DFT results

Ru(CH2CHCHCH2)(PhEt) adsorbed on Ru(0001) precovered with 7.5 H per nm², 1.59 nm² cell, PhEt: ethylbenzene by rev-vdW-DF2 -> minimum Ru-Ru bond length between adsorbate and surface 2.55 Å, nearest-neighbour C_ads–Ru_surf distance 2.19 Å, maximum Ru–C bond distance in the adsorbate 2.47 Å, r_max(C–C), adsorbate-internal bonds 1.53 Å, Ru-H bond length of the adsorbed species 1.86 Å, C-H bond length of the adsorbed species 1.16 Å